the reaction Al(N(CH3)2)2I* → Al(N(CH3)2)2* + I* on Al/Cu-terminated η2-CuAl(001) (axes b < c < a) was studied in rev-vdW-DF2, where its Al–I distance in the transition state, breaking bond equals 3.52 Å, its magnitude of the imaginary frequency at the transition state in the rigid-slab approximation equals 28 cm-1, its net Bader charge of the adsorbate at the transition state equals -0.65 e and its ZPE correction to Ea,fwd equals -0.03 eV.